Crystal; Space group; Functional; Remark; Result
ordered Ba0.2Sr0.6Ca0.2Te; Cm; DFT (PBEsol); -; "orientationally averaged effective hole mass (harmonic average) 0.333 m_0; ω_max(Γ) of the simulation cell 165.7 1/cm; enthalpy of mixing ΔH_mix from the C2/m end members BaCa4Te5 and BaSr4Te5 4.406 meV atom⁻¹"
KAlSe2; I4/mcm; mTASK; doubtful; orientationally averaged effective hole mass (harmonic average) 1.339 m_0
Rb3NaAuICl2; Pm; PBEsol+D3(BJ); -; orientationally averaged effective hole mass (harmonic average) 1.690 m_0
zinc tin oxide ZnSnO3; Amm2; DFT (PBEsol); doubtful; orientationally averaged effective hole mass (harmonic average) 1.423 m_0
hafnium mercury selenide HfHgSe2; P3m1; WC; doubtful; orientationally averaged effective hole mass (harmonic average) 0.845 m_0
Zn3S2Te; P3m1; GLLB-SC; -; orientationally averaged effective hole mass (harmonic average) 0.284 m_0
ordered ZnSnP0.5As1.5; C2; r²SCAN+D3(BJ); -; orientationally averaged effective hole mass (harmonic average) 0.125 m_0
Na2LiTaSSe3; Cm; DFT (PBEsol); doubtful; orientationally averaged effective hole mass (harmonic average) 3.153 m_0
In4AlP3N2; Cm; HISS; -; orientationally averaged effective hole mass (harmonic average) 0.431 m_0
ordered Cs0.5Na0.5ZnP; P4mm; DFT (r2SCAN); -; orientationally averaged effective hole mass (harmonic average) 0.494 m_0
SrGeN2; I-42d; mBEEF; -; orientationally averaged effective hole mass (harmonic average) 1.240 m_0
MgZn3Se4; P-43m; vdW-DF3-opt2; -; "orientationally averaged effective hole mass (harmonic average) 0.266 m_0; Hill-averaged shear modulus GH 23.16 GPa; Hill-averaged Young's modulus 61.27 GPa; second-order elastic constant C11 76.49 GPa; second-order elastic constant C12 48.06 GPa"
cadmium tin oxide CdSnO3; R3c; optB86b-vdW; -; orientationally averaged effective hole mass (harmonic average) 2.095 m_0
ordered LiBa0.75Sr0.25P; C2/m; DFT-LDA; -; "orientationally averaged effective hole mass (harmonic average) 0.219 m_0; Hill-averaged shear modulus GH 34.17 GPa; Hill-averaged Young's modulus 82.63 GPa; ω_max(Γ) of the simulation cell 402.0 1/cm; enthalpy of mixing ΔH_mix from the P63/mmc end members LiBaP and LiSrP 5.743 meV atom⁻¹; Poisson's ratio νH in the Hill approximation 0.209"
GeSn2S3Se3; R3; rVV10; -; orientationally averaged effective hole mass (harmonic average) 0.718 m_0
magnesium cadmium zinc oxide Mg2Cd3ZnO6; C2; DFT (r2SCAN); doubtful; orientationally averaged effective hole mass (harmonic average) 1.446 m_0
cadmium mercury zinc sulfide Cd3HgZn3S7; R3m; DFT (PBEsol); -; "orientationally averaged effective hole mass (harmonic average) 0.344 m_0; Hill-averaged shear modulus GH 21.89 GPa; Hill-averaged Young's modulus 59.15 GPa; second-order elastic constant C11 97.21 GPa; second-order elastic constant C12 47.92 GPa"
ordered Cs0.5K0.5TaO3; Fm-3m; rMS-RPBEl; doubtful; orientationally averaged effective hole mass (harmonic average) 1.488 m_0
ordered BeCdSe0.5Te1.5; Amm2; GLLB-SC; -; orientationally averaged effective hole mass (harmonic average) 0.282 m_0
PbSi5C6; C222; HLE16; -; orientationally averaged effective hole mass (harmonic average) 0.515 m_0
ordered Al0.5In0.5GaS2Se; P1; DFT-LDA; -; orientationally averaged effective hole mass (harmonic average) 0.857 m_0
cubic antiperovskite Sr3SiO; -; hybrid DFT (HSE06); doubtful: the gap is so narrow that the bands may be inverted; orientationally averaged effective hole mass (harmonic average) 0.072 m_0
BaB2HfO6; R-3; DFT (r2SCAN); doubtful; orientationally averaged effective hole mass (harmonic average) 3.359 m_0
K2HgGeSe4; I-42m; DFT (r2SCAN); doubtful; orientationally averaged effective hole mass (harmonic average) 1.123 m_0
ordered CaMgSn0.25Ge0.75; I4mm; SCAN+rVV10; doubtful: the gap is so narrow that the bands may be inverted; orientationally averaged effective hole mass (harmonic average) 0.203 m_0
SrTeSO6; R3; r²SCAN+D3(BJ)-ATM; doubtful; orientationally averaged effective hole mass (harmonic average) 3.955 m_0
SnSiO4; P2221; r²SCAN+rVV10; -; orientationally averaged effective hole mass (harmonic average) 3.098 m_0
cesium lead iridium hydride CsPbIrH6; P3m1; DFT (r2SCAN); -; orientationally averaged effective hole mass (harmonic average) 2.607 m_0
ordered Al0.25Ga0.75Se2; P1; HSE06+D3(BJ); -; "orientationally averaged effective hole mass (harmonic average) 1.093 m_0; Hill-averaged shear modulus GH 16.33 GPa; Hill-averaged Young's modulus 40.65 GPa; ω_max(Γ) of the simulation cell 433.8 1/cm; enthalpy of mixing ΔH_mix from the P-1 end members GaSe2 and AlSe2 0.833 meV atom⁻¹; Poisson's ratio νH in the Hill approximation 0.245"
TiSiO4; Cmmm; vdW-DF3-opt1; -; "orientationally averaged effective hole mass (harmonic average) 1.779 m_0; Hill-averaged shear modulus GH 147.3 GPa; Hill-averaged Young's modulus 370.9 GPa; Poisson's ratio νH in the Hill approximation 0.259; longitudinal sound velocity vl (polycrystalline) 10.35 km s⁻¹"
NaAgZnSiTe4; I-4; AK13; doubtful; orientationally averaged effective hole mass (harmonic average) 0.591 m_0
Zn6Ta3VO16; Cm; DFT (PBEsol); doubtful; orientationally averaged effective hole mass (harmonic average) 2.136 m_0